Simulation summary

With vdW-DF-C09, we obtain for BaCdF4 in Cmc21 a direction-averaged hole mass mh (harmonic mean) of 2.056 m_0.

Calculations on PbCd3TeSSe2 in Cm with DFT-r2SCAN yield an avg. NN distance at the Cd site (4 neighbors) of 2.691 Å.

Calculations on Au2Al2Se3S in P1 with DFT-r2SCAN yield an average electronic part of the relative permittivity of 8.269 and a static refractive index n(0) averaged over directions of 2.876.

Calculations on AgLu₂P₂O in C2/m, monoclinic with HSE03 yield a calculated direct gap Eg,dir of 0.320 eV.

With DFT (LDA), we obtain for pentalithium aluminate in P2/m, monoclinic (remark: doubtful) a direction-averaged hole mass mh (harmonic mean) of 1.967 m_0.

Calculations on LiSi2As3 in Imm2 with DFT-PBEsol yield an E_form of -0.17 eV per atom.

Calculations on Ru₄Sr₂Si₃Ge in Amm2, orthorhombic with DFT-PBEsol yield a softest optical mode frequency at q = 0 (negative if unstable) of 114.9 cm-1.

With DFT-HSE06, we obtain for intermetallic Zr₄WCr in P4/mmm, tetragonal a total magnetic moment per atom of 0.35 μ_B/atom.

With DFT-PBEsol, we obtain for the strontium calcium gold phosphide SrCa₃Au₄P₄ in C2/m, monoclinic a cell volume per atom of 20.8 A^3/atom.

Calculations on the lanthanum scandium aluminum nitride LaSc₂Al₃N₆ in P3m1, trigonal (at the lattice parameters of YSc₂Al₃N₆) with AM05 yield a density of states within about 0.4 eV of the Fermi energy of 0.185 states/eV per atom.

With DFT-r2SCAN, we obtain for SrAgCO₃F in P6̄m2, hexagonal (remark: doubtful) a direction-averaged hole mass mh (harmonic mean) of 1.949 m_0.

Calculations on sodium germyl in P2₁/m, monoclinic with SG4 yield an average electronic part of the relative permittivity of 4.731 and a static refractive index n(0) averaged over directions of 2.175.